reaction Cu(iPr-amd)* → Cu(CH3CH(CH2)NC(CH3)NCH(CH3)CH3)* + H* on Al-terminated θ-CuAl2(001) precovered with 2.7 CH3CH(CH2)CH3 per nm², 1.83 nm² cell, iPr-amd: N,N'-diisopropylacetamidinate / harmonic transition-state theory on rev-vdW-DF2 (remark: this method missed its lab check on clean surfaces' barriers; the surface itself rearranges; counts from the reactant's rearranged layer; the search may have missed a lower arrangement of the layer; may be too fast, as any rise to the separated fragments isn't counted) / log10 of the reaction probability per collision from the gas (300 °C, if the layer doesn't block it) 0.0
hydrogen transfer from SiH<sub>2</sub>Br<sub>2</sub>* to the Sc/Si-terminated ScSi(010) surface (c < a < b axis convention) to give SiHBr<sub>2</sub>* and H* / harmonic transition-state theory on RPBE//rev-vdW-DF2 (remark: it probably has a faster way to split; further bonds break past the saddle) / log10 of the reaction probability per collision from the gas (300 °C) 0.0
reaction Ru(chd)(CO)3* → Ru(cyclo[CH2CHCHCHCHCH])(CO)3* + H* on Ru(10-15) precovered with 1.2 chd per nm², 1.69 nm² cell, chd: 1,3-cyclohexadiene / harmonic transition-state theory on rev-vdW-DF2 (remark: this method missed its lab check on clean surfaces' barriers; no saddle, as the path falls straight to the products; may be too fast, as any rise to the separated fragments isn't counted) / log10 of the reaction probability per collision from the gas (300 °C, if the layer doesn't block it) 0.0
elementary step SiH<sub>3</sub>N(CH<sub>3</sub>)<sub>2</sub>(ads) → SiH<sub>2</sub>N(CH<sub>3</sub>)<sub>2</sub>(ads) + H(ads) on PF<sub>3</sub>-precovered (2.9 nm⁻²) δ-Ni<sub>2</sub>Si(100) with Ni termination, indexed in the b < a < c setting, 1.05 nm² surface supercell / harmonic transition-state theory on rev-vdW-DF2 (remark: this method missed its lab check on clean surfaces' barriers; the layer rearranges into a higher form than its reference, and a lower one may exist; may be too fast, as any rise to the separated fragments isn't counted) / log10 of the reaction probability per collision from the gas (300 °C, if the layer doesn't block it) 0.0
the reaction RhH(CO)4* → Rh(CO)4* + H* on Rh(111) precovered with 9.9 H per nm², 1.01 nm² cell / harmonic transition-state theory on rev-vdW-DF2 (remark: this method missed its lab check on clean surfaces' barriers; may be too fast, as any rise to the separated fragments isn't counted) / log10 of the reaction probability per collision from the gas (300 °C, if the layer doesn't block it) 0.0
SiHCl<sub>3</sub>* → SiHCl<sub>2</sub>* + Cl* on Ta-precovered, Si-terminated TaSi<sub>2</sub>(10-12) (17.7 Ta/nm²), 1.53 nm² surface supercell / harmonic transition-state theory on r2SCAN+rVV10//rev-vdW-DF2 (remark: the same calculation in rev-vdW-DF2 missed its lab check on clean surfaces' barriers; the layer has a lower arrangement that the search missed; the saddle is mainly another motion than the bond's breaking; further bonds break past the saddle) / log10 of the reaction probability per collision from the gas (300 °C) 0.0
the reaction Mo(C6H6)(CO)3* → Mo(CO)3* + C6H6* on Mo(110) precovered with 9.1 NH per nm², 1.75 nm² cell / harmonic transition-state theory on optB88-vdW//rev-vdW-DF2 (remark: the same calculation in rev-vdW-DF2 missed its lab check on clean surfaces' barriers; counts from the reactant's rearranged layer; the top may be too high, as its layer is in a higher form than the reactant's; only an estimate, as no saddle converged; may be too fast, as any rise to the separated fragments isn't counted) / log10 of the reaction probability per collision from the gas (300 °C, if the layer doesn't block it) 0.0
dissociation of adsorbed RhCl₃ into adsorbed RhCl₂ and Cl on CH₃CH(CH₂)CH₃-precovered Al/Rh-terminated RhAl(110) (3.0 CH₃CH(CH₂)CH₃/nm²), lateral cell area: 1.01 nm² / harmonic transition-state theory on RPBE//rev-vdW-DF2 (remark: the layer rearranges into a higher form than its reference, and a lower one may exist; may be too fast, as any rise to the separated fragments isn't counted) / log10 of the reaction probability per collision from the gas (300 °C, if the layer doesn't block it) 0.0
the reaction CoH(PF3)4* → Co(PF3)4* + H* on Co/Si-terminated CoSi(100) precovered with 5.1 CH3 per nm², 1.56 nm² cell / harmonic transition-state theory on rev-vdW-DF2 (remark: this method missed its lab check on clean surfaces' barriers; the barrier may be too high, as the path starts above the reactants' lowest state; may be too fast, as any rise to the separated fragments isn't counted) / log10 of the reaction probability per collision from the gas (300 °C, if the layer doesn't block it) -7.0
reaction Ir(MeCp)(chd)* → Ir(cyclo[CH2CHCHCHCHCH])(MeCp)* + H* on Ir(211) precovered with 5.5 H per nm², 1.82 nm² cell, chd: 1,3-cyclohexadiene / harmonic transition-state theory on RPBE//rev-vdW-DF2 (remark: may be too fast, as any rise to the separated fragments isn't counted) / log10 of the reaction probability per collision from the gas (300 °C, if the layer doesn't block it) -9.0
Ta(CH<sub>3</sub>)<sub>3</sub>Cl<sub>2</sub>* → Ta(CH<sub>3</sub>)<sub>3</sub>Cl* + Cl* on Ta-precovered, Al-terminated Al<sub>3</sub>Ta(110) (17.9 Ta/nm²), 1.4 nm² surface supercell / harmonic transition-state theory on optB88-vdW//rev-vdW-DF2 (remark: the same calculation in rev-vdW-DF2 missed its lab check on clean surfaces' barriers; may be too fast, as any rise to the separated fragments isn't counted) / log10 of the reaction probability per collision from the gas (300 °C) 0.0
reaction Al(EtCp)(CH3)2* → Al(EtCp)(CH3)* + CH3* on Al-terminated Ni2Al3(10-11) / harmonic transition-state theory on RPBE//rev-vdW-DF2 (remark: the saddle has no imaginary mode on a rigid slab; the saddle is mainly another motion than the bond's breaking; further bonds break past the saddle) / log10 of the reaction probability per collision from the gas (300 °C) -3.9
TiCl<sub>4</sub>* → TiCl<sub>3</sub>* + Cl* on Ti-precovered, Al-terminated Al<sub>3</sub>Ti(110) (17.9 Ti/nm²), 1.4 nm² surface supercell / harmonic transition-state theory on optB88-vdW//rev-vdW-DF2 (remark: the same calculation in rev-vdW-DF2 missed its lab check on clean surfaces' barriers; the surface itself rearranges; may be too fast, as any rise to the separated fragments isn't counted) / log10 of the reaction probability per collision from the gas (300 °C) 0.0
MoO<sub>2</sub>Br<sub>2</sub>* → MoO<sub>2</sub>Br* + Br* on Mo-precovered, Si-terminated Mo<sub>3</sub>Si(110) (17.7 Mo/nm²), 1.35 nm² surface supercell / harmonic transition-state theory on r2SCAN+rVV10//rev-vdW-DF2 (remark: the same calculation in rev-vdW-DF2 missed its lab check on clean surfaces' barriers; may be too fast, as any rise to the separated fragments isn't counted) / log10 of the reaction probability per collision from the gas (300 °C) 0.0
the reaction RuH2(PF3)4* → RuH2(PF3)3* + PF3* on Al-terminated RuAl(100) precovered with 1.9 CH3CH(CH2)CH3 per nm², 1.61 nm² cell / harmonic transition-state theory on optB88-vdW//rev-vdW-DF2 (remark: the same calculation in rev-vdW-DF2 missed its lab check on clean surfaces' barriers; any barrier to entering the layer is left out; may be too fast, as any rise to the separated fragments isn't counted; further bonds break past the saddle) / log10 of the reaction probability per collision from the gas (300 °C, if the layer doesn't block it) 0.0
the reaction SiCl4* → SiCl3* + Cl* on Si-terminated IrSi(011) (axes b < a < c) precovered with 7.6 Cl per nm², 1.57 nm² cell / harmonic transition-state theory on RPBE//rev-vdW-DF2 (remark: the barrier may be too high, as the path starts above the reactants' lowest state; the layer rearranges into a higher form than its reference, and a lower one may exist; may be too fast, as any rise to the separated fragments isn't counted) / log10 of the reaction probability per collision from the gas (300 °C, if the layer doesn't block it) -40.5